GaAlNP (#160) by GGA-PBE (remark: without LO-TO splitting) → highest optical phonon frequency at Γ 654 cm⁻¹
SrCu2S2 (#139) by DFT-LDA → calculated smallest direct gap 0.961 eV
Sb4SeTe5 (#8), 2D sheet, 1 layer by PBE+D3(BJ) → calculated VBM–CBM gap 0.74 eV
YAl2N3 (Cmc21), (110) surface, 5.0 Å film by HSE06@PBE → electron affinity (EA) 1.54 eV